First-principles data

r2SCAN+rVV10 with HSE06 band edges predicts that AlGa3N4 (010) [wurtzite (11-20)] contacted by TiAl (101) (remark: this method failed a lab check: a barrier's change between two metals on one substrate) has an n-SBH of 1.40 eV and a p-SBH of 2.33 eV.
r2SCAN+rVV10 gives NiSb2 (110) grown on Si3Ge (112) [diamond structure (110)] (remark: this method failed a lab check: work of separation) an interface separation energy of 1.93 J/m^2.
r2SCAN+rVV10 with dielectric-dependent hybrid r2SCAN band edges predicts that a CuInSe2 (101)/CdGeAs2 (101) junction, fit 2 (remark: this method missed its lab check) has an Ev(CuInSe2) - Ev(CdGeAs2) of -0.58 eV and an Ec(CuInSe2) - Ec(CdGeAs2) of -0.26 eV.
HSE06 predicts that B in place of Si at the interface of PdSi(001) on Si(111) (1.3×10¹⁴ per cm²) (remark: an idealized interface; the same calculation in r2SCAN failed its lab check) has an interface segregation energy E_seg with respect to bulk Si of -0.65 eV, a segregation energy from bulk PdSi of -1.21 eV, a partition energy in PdSi relative to Si of 0.56 eV and a change in the conduction-band Schottky barrier with dopant segregation (doped − undoped) of 0.33 eV.